Computed values

Q: What does DFT-r2SCAN give for the (001) facet of barium mercury oxide (Ba$_5$Hg$_3$O) (No. 129) (remark: on the BaO side of (001), N next to Ba, H to O)?
A: The r²SCAN co-adsorption energy of adjacent NH$_3$ fragments is -0.57 eV.

Task: estimate the DFT-r2SCAN result for the (001) facet of LaCuGeN (No. 129) (remark: on (001), nearest to La and N).
Answer: r²SCAN co-adsorption energy of adjacent NH$_3$ fragments -0.95 eV

Task: estimate the DFT-r2SCAN result for the (111) surface of La2CoCuGe2N2 (P-4m2) (remark: on (111), nearest to La and N).
Answer: r²SCAN co-adsorption energy of adjacent NH$_3$ fragments -0.55 eV

Task: estimate the DFT-r2SCAN result for the (130) surface of UCr4C4 (I4/m) (remark: on (130), N next to U, H to C).
Answer: r²SCAN co-adsorption energy of adjacent NH$_3$ fragments -0.95 eV

Q: What does DFT-r2SCAN give for the (110) surface of Sr6PbGeO2 (Fm-3m) (remark: on (110), N next to Sr, H to O)?
A: The r²SCAN co-adsorption energy of adjacent NH$_3$ fragments is -0.98 eV.

Q: What does DFT-r2SCAN give for the (110) surface of Co2CrGe (Fm-3m) (remark: on (110), next to Co and Cr)?
A: The r²SCAN co-adsorption energy of adjacent NH$_3$ fragments is -1.54 eV.

Q: What does DFT-r2SCAN give for the (001) surface of ScTiCN (P4/mmm) (remark: on the ScN side of (001), N next to Sc, H to N)?
A: The r²SCAN co-adsorption energy of adjacent NH$_3$ fragments is 0.00 eV.

Task: estimate the DFT-r2SCAN result for the (110) surface of Co2MnGe (Fm-3m) (remark: on (110), next to Co and Mn).
Answer: r²SCAN co-adsorption energy of adjacent NH$_3$ fragments -1.03 eV

Task: estimate the DFT-r2SCAN result for the (100) surface of EuTiO3 (I4/mcm) (remark: on (100), N next to Ti, H to O).
Answer: r²SCAN co-adsorption energy of adjacent NH$_3$ fragments -0.61 eV